First-principles data

Calculations on monoclinic Ba$_{2}$Nb$_{2}$O$_{7}$ (No. 12) with BEEF-vdW yield an E$_{f}$ of -3.01 eV/atom.

Calculations on Sr4Cu2N (I4/mmm) with r2SCAN yield an E$_{f}$ of -0.17 eV/atom.

With r2SCAN+D4, we obtain for monoclinic Al$_{3}$SiCN$_{3}$ (No. 6) (remark: doubtful: it includes the strain energy of another functional's geometry) an E$_{f}$ of -1.35 eV/atom.

Calculations on tetragonal RbKCdTe$_{2}$ (No. 119) with PET-MAD-S 1.6+D3(BJ) (machine-learned potential) yield an E$_{f}$ of -0.86 eV/atom.

Calculations on cubic CoAlSi (No. 216) with r2SCAN+rVV10 yield an E$_{f}$ of -0.33 eV/atom.

With MACE-MPA-0 (machine-learned potential), we obtain for fluorite-type PtSn$_{2}$ an E$_{f}$ of -0.47 eV/atom.

Calculations on hexagonal ditantalum silicide (Ta$_{2}$Si) (No. 194) with LDA yield an E$_{f}$ of -0.25 eV/atom. When Ta2Si (tetragonal, I4/mcm) is measured, the formation enthalpy is -126.4 kJ/mol.

With PBEsol, we obtain for SrHfNiAs2 (I-4m2) an E$_{f}$ of -0.88 eV/atom.